DFT results

compound  symmetry  method  result
AsPd₅Zn  P4/mmm, no. 123  HSE06 hybrid DFT  lowest zone-center optical phonon frequency (negative if imaginary) 82.38 cm^-1
Ba₂Br₂MgS₂  I4/mmm, no. 139  r2SCAN meta-GGA  average electron effective mass 0.76 m₀